First-principles data

With DFT-r2SCAN, we obtain for hexagonal V3W2B4C3 (P-6m2, No. 187) a density of 9.34 g/cm³, a decomposition energy (negative if stable) of 59 meV atom⁻¹, a cohesive energy (E_coh) of 6.98 eV/atom and an electronic density of states at the Fermi level N(EF) of 0.28 per eV per atom.
Calculations on tetragonal Zr2PNO5F6 (I41md, No. 109) with DFT-r2SCAN yield a density of 2.06 g/cm³, a decomposition energy (negative if stable) of 144 meV atom⁻¹ and a cohesive energy (E_coh) of 5.46 eV/atom.